First-principles data

| formula | space group | functional | shear modulus [GPa] | Young's modulus [GPa] |
|---|---|---|---|---|
| Ni12Ta3Ti | No. 42 | r2SCAN | 86 | 229 |
| Ni3La4 | No. 220 | PBEsol | 4 | 13 |
| CsZr2Ti4GaSi9Te2 | P-4m2 | r2SCAN+rVV10 | 75 | 178 |
| Al2ReSi | No. 136 | r2SCAN+rVV10 | 81 | 204 |
| Hf2PaAcN4 | No. 166 | r2SCAN | 131 | 323 |
| Ga9Cu3O16 | No. 2 | r2SCAN+U+rVV10 | 68 | 182 |
| NiFe2Tb2Si5 | No. 72 | r2SCAN | 87 | 214 |
| RbNbTeO6 | Imma | r2SCAN+rVV10 | 91 | 219 |
| CaReO4 | P21/c | r2SCAN | 43 | 111 |
| AuCs2F | No. 62 | r2SCAN+rVV10 | 6 | 17 |
| GaCo5Sb2 | No. 186 | r2SCAN | 55 | 145 |
| AlB2-type gadolinium diboride | - | r2SCAN | 122 | 287 |